r²SCAN run on Mg2NiIn8 in P4/mmm, #123 finished: V/N = 22.8 Å3/atom